DFT results

CsCl-type RuTi(110) surface, slab thickness = 6.5 Å by GGA-PBE -> surface energy 2.56 J/m²